DFT results

formula & space group & system & method & result \\
\hline
Y$_3$Pd$_2$Al(110) & P4/mmm, No. 123 & slab thickness = 4.9 Å & SevenNet-l3i5 (machine-learned potential) & γ$_{surf}$ 0.65 J m-2 \\
Ba2CuTeO6 & I4/mmm & Se substituting for Te, 1 in 4 & GGA-PBEsol & substitution energy 2.07 eV \\
TaNbW2Co6Ni6 & Imm2 & - & PET-OMat-S (machine-learned potential) & volume 11.9 Å³ per atom \\
beta-potassium borohydride(100) & - & slab thickness = 9.3 Å & SG4 & γ$_{surf}$ 0.19 J m-2 \\